DFT (PBEsol) predicts that Sr₂TlInBr₆ in R3, #146 has a formation energy per atom of -1.66 eV/atom.